DFT results

Formula; Symmetry; Case; Functional; Hole-to-proton replacement energy [eV]
TbCuW2O8; P-1; -; derived from the study of a defect (r2SCAN, against HSE06's band edges), and from the study of self-trapping (r2SCAN, with the carrier's self-interaction removed); -0.07
barium antimonate (BaSb2O6); P-31m, trigonal; point defect H(i); derived from the study of a defect (r2SCAN, against HSE06's band edges), and from the study of self-trapping (r2SCAN, with the carrier's self-interaction removed); -1.34
La2O2(O2); C2/m, monoclinic; point defect H(i); derived from the study of a defect (r2SCAN, against HSE06's band edges), and from the study of self-trapping (r2SCAN, with the carrier's self-interaction removed); -0.42
Rb2LiAsO4; Cmc21, orthorhombic; point defect H(i); derived from the study of a defect (r2SCAN, against HSE06's band edges), and from the study of self-trapping (r2SCAN, with the carrier's self-interaction removed); -0.90
Hf7ZrO16; I-4m2; interstitial H; derived from the study of a defect (r2SCAN, against HSE06's band edges), and from the study of self-trapping (r2SCAN, with the carrier's self-interaction removed); -0.92
cristobalite silica; P41212, tetragonal; point defect H(i); derived from the study of a defect (r2SCAN, against HSE06's band edges), and from the study of self-trapping (r2SCAN, with the carrier's self-interaction removed); -1.01